crystal  symmetry  theory  remark  E_form [eV atom⁻¹]
CsKAgAs  Ama2  r2SCAN meta-GGA  -  -0.47
LaInGe  #12  optB86b-vdW  doubtful: it includes the strain energy of another functional's geometry  -0.63
K4PtP2S8  P-1  MACE-MPA-0+D3(BJ) (machine-learned potential)  -  -0.94
Zr₂InAs  #160  HSE06 hybrid DFT  -  -0.79